## cesium rubidium zirconium fluoride (CsRbZrF6) in P-3m1, trigonal
PBEsol results
remark: doubtful: the result may have an error that comes from the set-up or the analysis
effective mass of electrons: 3.32 m_e

## ordered Sn0.1Si0.9 in R3m, rhombohedral
GFN1-xTB (tight binding) results
elastic constant C44: 33.35 GPa
Poisson's ratio (Voigt–Reuss–Hill average): 0.291
estimated Vickers hardness (empirical correlation): 5.764 GPa
polycrystalline longitudinal sound velocity: 6.923 km/s
transverse elastic wave velocity in the polycrystal: 3.757 km/s
θ_D from the mean sound velocity: 440.1 K